| crystal | symmetry | system | theory | energy of substitution [eV] |
|---|---|---|---|---|
| La₂ScZn₃Ga₄ | C222 | point defect Sn_Zn (4-fold site), on 1 of 9 sublattice sites | HSE06 | -0.5 |